First-principles data

According to ensemble Monte Carlo (on r2SCAN's valleys corrected by HSE06), hexagonal BaZnOS (barium zinc oxysulfide) (space group #186) (bands: hse06, direction: fastest, kelvin: 300, field: 100, length: 50) has a mean electron velocity over the first 50 nm of travel (E = 100 kV/cm) of 1.03 10⁷ cm/s and a Monte Carlo electron mobility along the field of 150 cm²/(V s).